Calculated properties

otherwise H-covered Si(001)-2×1, band of the wag of SbH2 bonded to Ge (one mode per cell) at the reacting site after the step SbH3(g) → SbH2* + H* (at the two atoms of one dimer (bare Ge and bare Ge)), 2.4 nm² cell by r²SCAN+rVV10 (remark: the product may have lower forms) → harmonic normal-mode frequency 505 cm⁻¹, harmonic freq. (deuterated, H → D) 363 cm⁻¹
hydroxylated (101) face of α-cristobalite SiO2 with 4.9 OH nm⁻² present as single silanols, band of the O-C stretch of CH3 bonded to O (mixed with the skeletal bend at Si bonded to C and three O; 2 modes per cell) at the reacting site after the step O-H* + SiPh(OMe)3 → O-SiPh(OMe)2* + MeOH, 1.6 nm² cell by rev-vdW-DF2 (remark: such values missed their lab check in r2SCAN+rVV10; the product may have lower forms) → intensity-weighted band centre (harmonic) 1055 cm⁻¹